| crystal | space group | case | functional | length of the most stretched Ru–Ru bond at 0% biaxial strain [Å] | length of the most stretched Ru–Ru bond at 0.8% biaxial strain [Å] | length of the most stretched Ru–Ru bond at 2% biaxial strain [Å] | length of the most stretched Ru–Ru bond at 4% biaxial strain [Å] | length of the most stretched Ru–Ru bond at 6% biaxial strain [Å] |
|---|---|---|---|---|---|---|---|---|
| Ru | P63/mmc | in biaxial tension in (11-20), equal strains in the plane, free along its normal | r2SCAN | 2.641 | 2.659 | 2.688 | 2.736 | 2.786 |